Calculations on the 121Sb Mössbauer spectrum of Pd8AuSb2 in Cm with DFT-r2SCAN yield a Sb IS vs. InSb of 1.68 mm/s, an eQV_zz(Sb) of 2.51 mm/s, a V$_{zz}$ at the Sb nucleus of -5.71 ×10²¹ V/m² and a Sb-site field-gradient asymmetry parameter of 0.05.

Calculations on the 121Sb Mössbauer spectrum of RbSbSeS in P-1 with r2SCAN+rVV10 yield a Sb IS vs. InSb of -4.01 mm/s, an eQV_zz(Sb) of 10.46 mm/s, a V$_{zz}$ at the Sb nucleus of -23.9 ×10²¹ V/m² and a Sb-site field-gradient asymmetry parameter of 0.73.

With DFT-r2SCAN, we obtain for the 121Sb Mössbauer spectrum of Cu2ZnSbS4 in I-42m a Sb IS vs. InSb of -5.61 mm/s, an eQV_zz(Sb) of -1.41 mm/s, a V$_{zz}$ at the Sb nucleus of 3.21 ×10²¹ V/m² and a Sb-site field-gradient asymmetry parameter of 0.00.

With DFT-r2SCAN, we obtain for Sb-121 Mossbauer data on Ba$_{2}$Pd$_{6}$AuSb in C2/m, No. 12 a Sb IS vs. InSb of 1.88 mm/s, an eQV_zz(Sb) of 5.99 mm/s, a V$_{zz}$ at the Sb nucleus of -13.7 ×10²¹ V/m² and a Sb-site field-gradient asymmetry parameter of 0.54.

Calculations on Sb-121 Mossbauer data on ZnSb$_{2}$O$_{6}$ in P$\bar{3}$1m, No. 162 with DFT-r2SCAN yield a Sb IS vs. InSb of 7.94 mm/s, an eQV_zz(Sb) of -2.75 mm/s, a V$_{zz}$ at the Sb nucleus of 6.28 ×10²¹ V/m² and a Sb-site field-gradient asymmetry parameter of 0.00.

With DFT-r2SCAN, we obtain for the 121Sb Mössbauer spectrum of Na3Sc2SbS6 in C2/m a Sb IS vs. InSb of -8.84 mm/s, an eQV_zz(Sb) of 1.08 mm/s, a V$_{zz}$ at the Sb nucleus of -2.46 ×10²¹ V/m² and a Sb-site field-gradient asymmetry parameter of 0.10.

Calculations on Sb-121 Mossbauer data on Sc$_{6}$GeSb$_{2}$Se$_{3}$ in C2/m, No. 12 with DFT-r2SCAN yield a Sb IS vs. InSb of 1.47 mm/s, an eQV_zz(Sb) of 0.31 mm/s, a V$_{zz}$ at the Sb nucleus of -0.72 ×10²¹ V/m² and a Sb-site field-gradient asymmetry parameter of 0.03.

Calculations on Sb-121 Mossbauer data on Nb$_{2}$Co$_{2}$AlSb in I$\bar{4}$2d, No. 122 with DFT-r2SCAN yield a Sb IS vs. InSb of 3.04 mm/s, an eQV_zz(Sb) of -1.27 mm/s, a V$_{zz}$ at the Sb nucleus of 2.90 ×10²¹ V/m² and a Sb-site field-gradient asymmetry parameter of 0.00.